Simulation summary

r2SCAN+rVV10 run on GaCl3/Si(100)-p(2×2), clean surface with buckled dimers, coverage 0.85 per nm², intact (remark: partly dissociated, with a bond stretched by over 18%; at best metastable, as a reacted form is lower in r2SCAN+rVV10) finished: shortest bond length between an Ga atom of the adsorbate and an Si atom of the surface = 2.40 angstrom, shortest bond length between an Cl atom of the adsorbate and an Si atom of the surface = 2.26 angstrom, largest adsorption-induced change in Ga-Cl bond length = 0.492 angstrom